{"formula": "decomposition of chemisorbed or physisorbed COOH to surface-bound CO2 and H on N/Ti-terminated TiN(100)", "xc": "harmonic transition-state theory on optB88-vdW//rev-vdW-DF2", "remark": "the same calculation in rev-vdW-DF2 missed its lab check on barriers", "log10 of the forward rate constant in s⁻¹ at 200 °C": 1.4, "log10 of the forward rate constant in s⁻¹ at 300 °C": 3.2, "log10 of the forward rate constant in s⁻¹ at 400 °C": 4.5, "log10 of the backward rate constant in site⁻¹ s⁻¹ at 300 °C and unit coverages": 2.7}
{"formula": "MoSi2 (molybdenum disilicide)", "sg": "No. 139", "case": "S_Si", "xc": "RPBE", "remark": "not checked against measurements", "E_f − E_f,min for S sites, Mo-rich limit bounded by zero native defect formation energy [eV]": 0.00, "E_f − E_f,min for S sites, Si-rich limit bounded by zero native defect formation energy [eV]": 1.06, "formation energy relative to the most stable S site, at the midpoint of the chemical potential range [eV]": 0.00}